Crystal & Space group & Case & Method & Theoretical smallest direct gap [eV] \\
\hline
GeSb2S2Te2 & R3m, no. 160 & under biaxial strain of +1% in the (0001) plane & HSE & 0.922 \\